Computed values

Pna21 BiInO3(100) on P-3m1 CaMg2N2(10-11) by r2SCAN+rVV10 with HSE06 band edges => valence band discontinuity ΔE$_v$ (positive if higher in BiInO$_3$) -1.11 eV, conduction band discontinuity ΔE$_c$ (positive if higher in BiInO$_3$) -0.581 eV
cubic sodium(110) deposited on monoclinic hafnium oxide (111) by r2SCAN+rVV10 (remark: this method failed a lab check: work of separation) => work of separation 0.632 J/m^2
tetragonal zirconia(101) deposited on hexagonal gallium nitride (10$\bar{1}$0), fit 2 by r2SCAN+rVV10 => work of separation 1.49 J/m^2, shortest interatomic distance across the interface 1.93 angstrom, interfacial dipole -0.285 eV
cubic ScRh$_3$(111) deposited on tetragonal cadmium diarsenide (100) by r2SCAN+rVV10 (remark: this method failed a lab check: work of separation) => work of separation 2.76 J/m^2
hexagonal cadmium(0001) deposited on hexagonal niobium nitride (10$\bar{1}$1) by r2SCAN+rVV10 => work of separation 2.26 J/m^2, shortest interatomic distance across the interface 2.72 angstrom, work function of Cd minus that of NbN 0.305 eV
rhombohedral bismuth ferrite (11$\bar{2}$0)/cubic strontium titanate (110) heterointerface by r2SCAN+rVV10 with HSE06 band edges => valence band discontinuity ΔE$_v$ (positive if higher in BiFeO$_3$) 0.436 eV, conduction band discontinuity ΔE$_c$ (positive if higher in BiFeO$_3$) 0.481 eV; vs measured: the interface of SrTiO3 with BiFeO3: valence band offset = 1 eV (BiFeO3's edge is the higher)
TiW$_7$ (P4/mmm) by r2SCAN => mass density 17.50 g/cc, decomposition energy (negative if stable) 0 meV/atom, energy of cohesion 7.62 eV atom⁻¹, total DOS at the Fermi energy 0.35 per eV per atom
orthorhombic potassium niobate (010) deposited on cubic magnesium selenide (100) by r2SCAN+rVV10 => work of separation 0.738 J/m^2, shortest interatomic distance across the interface 2.05 angstrom, interfacial dipole -1.34 eV
cubic copper(111) deposited on rhombohedral molybdenum disulfide (0001) by r2SCAN+rVV10 => shortest interatomic distance across the interface 2.38 angstrom, interfacial dipole 0.402 eV
orthorhombic Ba$_2$ZnSb$_2$(011)/indium monoselenide (0001) (P$\bar{6}$m2) heterointerface, fit 2 by r2SCAN+rVV10 with HSE06 band edges => valence band discontinuity ΔE$_v$ (positive if higher in Ba$_2$ZnSb$_2$) 1.23 eV, conduction band discontinuity ΔE$_c$ (positive if higher in Ba$_2$ZnSb$_2$) 0.741 eV
cubic iron(100) deposited on orthorhombic silicon diselenide (110) by r2SCAN+rVV10 => shortest interatomic distance across the interface 2.35 angstrom, interfacial dipole -0.357 eV
rhombohedral Sr$_3$P$_2$O$_8$(0001)/cubic sodium selenide (111) heterointerface by r2SCAN+rVV10 with HSE06 band edges => valence band discontinuity ΔE$_v$ (positive if higher in Sr$_3$P$_2$O$_8$) -2.78 eV, conduction band discontinuity ΔE$_c$ (positive if higher in Sr$_3$P$_2$O$_8$) 1.81 eV
hexagonal LaCu$_2$(10$\bar{1}$0)/cubic indium phosphide (110) by r2SCAN+rVV10 with HSE06 band edges (remark: this method failed a lab check: a barrier's change between two metals on one substrate) => Schottky barrier Φ$_n$ 0.403 eV, Schottky barrier Φ$_p$ 0.978 eV
trigonal titanium diselenide (0001) deposited on cubic YIr$_2$(111) by r2SCAN+rVV10 => work of separation 2.14 J/m^2, shortest interatomic distance across the interface 2.32 angstrom, work function of TiSe$_2$ minus that of YIr$_2$ 1.99 eV
cubic PrMg(100) deposited on cubic gold(100) by r2SCAN+rVV10 => work of separation 3.73 J/m^2, shortest interatomic distance across the interface 2.69 angstrom, work function of PrMg minus that of Au -2.55 eV
Immm Rb2PtS2(001) on P41212 SiO2(001) by r2SCAN+rVV10 with HSE06 band edges => valence band discontinuity ΔE$_v$ (positive if higher in Rb$_2$PtS$_2$) 3.96 eV, conduction band discontinuity ΔE$_c$ (positive if higher in Rb$_2$PtS$_2$) -1.19 eV
Fm-3m YSb(100) on Fm-3m Cu(100), fit 3 by r2SCAN+rVV10 => work of separation 1.85 J/m^2, shortest interatomic distance across the interface 2.55 angstrom, work function of YSb minus that of Cu -0.527 eV
P4/nmm Ta2Se(001) on P2/c NiWO4(010) by r2SCAN+rVV10 => shortest interatomic distance across the interface 3.20 angstrom, interfacial dipole -0.926 eV
monoclinic niobium pentoxide (111) deposited on monoclinic lutetium tantalate (010) by r2SCAN+rVV10 => work of separation 0.885 J/m^2, shortest interatomic distance across the interface 2.11 angstrom, interfacial dipole 0.209 eV
P63/mmc WSe2(0001) on F-43m GaAs(110) by r2SCAN+rVV10 => work of separation 0.263 J/m^2, shortest interatomic distance across the interface 3.53 angstrom, interfacial dipole -0.0140 eV
trigonal tellurium(10$\bar{1}$0) deposited on tetragonal praseodymium oxyiodide (001) by r2SCAN+rVV10 => work of separation 0.194 J/m^2, shortest interatomic distance across the interface 3.75 angstrom, interfacial dipole 0.139 eV
hexagonal palladium silicide (0001) deposited on hexagonal LaCu$_2$(0001) by r2SCAN+rVV10 => work of separation 2.92 J/m^2, shortest interatomic distance across the interface 2.24 angstrom, work function of Pd$_2$Si minus that of LaCu$_2$ 0.348 eV
rhombohedral aluminum fluoride (10$\bar{1}$4) deposited on monoclinic lanthanum oxyorthosilicate (100), fit 2 by r2SCAN+rVV10 => work of separation 1.02 J/m^2, shortest interatomic distance across the interface 1.78 angstrom, interfacial dipole 3.51 eV
orthorhombic barium zinc fluoride (010) deposited on tetragonal zirconia(100) by r2SCAN+rVV10 => work of separation 0.926 J/m^2, shortest interatomic distance across the interface 2.20 angstrom, interfacial dipole -0.408 eV